Calculated properties

PBEsol run on Ni-for-Al substitution at the CSL interface of NiAl(110) and 3C-SiC(111) (Si-terminated), one antisite atom per 1.16 nm², 10:14 coincidence of surface cells, 10.9° rotation, SiC strained by 1.4% and -0.6% (remark: not checked against measurements; an idealized interface, with no sites tried inside the SiC) finished: E_seg,min (from a substitutional site in bulk NiAl, negative if bound) = -0.36 eV
r²SCAN run on NiAl (CsCl prototype), Σ5 (210)[001] symmetric tilt GB, Si on Al site, substitutional at an Al site 2.1 Å from the GB plane, one solute per 0.73 nm² (remark: not checked against measurements) finished: energy change on moving the solute from a substitutional site in bulk NiAl to the segregation site = -0.28 eV
r²SCAN run on Ti on the Al site at the coincidence interface between NiAl(110) and O-terminated α-quartz SiO2(0001), 1 solute per 1.74 nm², 15:8 surface unit cell match, twist angle 30°, SiO2 strain 2.9% and 0.8% (remark: not checked against measurements; an idealized interface, with no sites tried inside the SiO2; the partner has distorted) finished: E_seg,min (from a substitutional site in bulk NiAl, negative if bound) = -1.06 eV
r²SCAN run on P substituting for Al at the coincidence interface of NiAl(110) with bcc Ta(110), substituting on the most compressed Al site, one solute atom per 0.70 nm², matched at 2:3 surface cells, rotated by 0°, Ta strained by 0.1% and 0.1% (remark: not checked against measurements; an idealized interface, with no sites tried inside the Ta) finished: energy change on moving the solute from a substitutional site in bulk NiAl to the segregation site = -0.12 eV